K on AlN(000-1) by DFT-r2SCAN -> interface energy 2.24 J/m²
Ti₃Au/Ge(110) Schottky contact by DFT-r2SCAN -> interface energy -0.02 J/m²
AuGa₂/ZnO(0001) Schottky contact by DFT-r2SCAN -> interface energy 0.28 J/m²
YRh₂/GaN(101̄0) Schottky contact by DFT-r2SCAN -> interface energy 0.90 J/m²
YSe/GaN(101̄0) Schottky contact by DFT-r2SCAN -> interface energy -0.01 J/m²
Nb₅Si₃/GaSb(110) Schottky contact by DFT-r2SCAN -> interface energy 1.23 J/m²
V₂B₃/Si(110) Schottky contact by DFT-r2SCAN -> interface energy 1.33 J/m²
Nb₅Si₃/Si(001) Schottky contact, with B segregated at the interface by DFT-r2SCAN -> interface energy 1.47 J/m²
Ca5Si3 on Si(001), with segregated N by DFT-r2SCAN -> interface energy -0.24 J/m²
IrSn2 on 3C-SiC(110) by DFT-r2SCAN -> interface energy 2.23 J/m²
YGe/SiGe(110) Schottky contact by DFT-r2SCAN -> interface energy 0.74 J/m²
Cr/3C-SiC(001) Schottky contact by DFT-r2SCAN -> interface energy 2.24 J/m²
CoAl on O-terminated diamond(110) by DFT-r2SCAN -> interface energy -3.77 J/m²
Sc3CoC4 on CdSe(10-10) by DFT-r2SCAN -> interface energy -1.06 J/m²
IrGa/CdTe(110) Schottky contact by DFT-r2SCAN -> interface energy 0.71 J/m²
PdCoO₂/4H-SiC(0001) Schottky contact by DFT-r2SCAN -> interface energy -2.87 J/m²
ZrOs/GaAs(001) Schottky contact by DFT-r2SCAN -> interface energy 0.70 J/m²
Sc₅Sn₃/InAlP₂(001) Schottky contact by DFT-r2SCAN -> interface energy -0.82 J/m²
YSi/Si(001) Schottky contact, with C segregated at the interface by DFT-r2SCAN -> interface energy 1.07 J/m²
Ti₃Cu₄/CdS(0001̄) Schottky contact by DFT-r2SCAN -> interface energy -0.91 J/m²
Pd3B on 6H-SiC(000-1) by DFT-r2SCAN -> interface energy 1.16 J/m²
RhSn₂/InAs(110) Schottky contact by DFT-r2SCAN -> interface energy 0.80 J/m²
PdGe on diamond(111) by DFT-r2SCAN -> interface energy 3.81 J/m²
Er3Si5 on Si(110), with segregated Sc by DFT-r2SCAN -> interface energy 0.05 J/m²